At the PBEsol level, tetragonal In₂Y₂Ge₂N (space group I4/mmm) shows a formation energy of -0.43 eV per atom. According to WC, TaNb3P4 (space group Cm) (remark: doubtful: it includes the strain energy of another functional's geometry) has a formation energy of -1.08 eV per atom.